With r2SCAN, we obtain for ScFe4Al8 (I4/mmm) a net magnetic moment μ of 0.5 μB per atom.